Calculated properties

HCl* → Cl* + H* elementary step on the (111) facet of NiSi2 (Si termination, 15.6 Ni/nm² precoverage), slab cell with a surface area of 1.15 nm² by rev-vdW-DF2 → r(Cl···H) of the scissile bond in the transition structure 1.51 Å, transition-state imaginary-mode wavenumber with immobile slab atoms, sign dropped 340 cm⁻¹, Q_ads^TS (Bader, net) -0.20 e, ZPE correction to the forward barrier -0.11 eV
reaction HCl* → Cl* + H* on Si-terminated PtSi(011) (axes b < a < c) precovered with 10.1 F per nm², slab cell with a surface area of 1.58 nm² by rev-vdW-DF2 (remark: the layer has a lower arrangement that the search missed; the barrier may be far too high, as the path may not begin at the reactant's lowest pose; the surface itself rearranges; counts from the reactant's rearranged layer; the top may be too high, as its layer is in a higher form than the reactant's; may include a further rebuilding of the surface; the saddle is mainly another motion than the bond's breaking) → r(Cl···H) of the scissile bond in the transition structure 1.32 Å, transition-state imaginary-mode wavenumber with immobile slab atoms, sign dropped 131 cm⁻¹, Q_ads^TS (Bader, net) 0.06 e, ZPE correction to the forward barrier 0.00 eV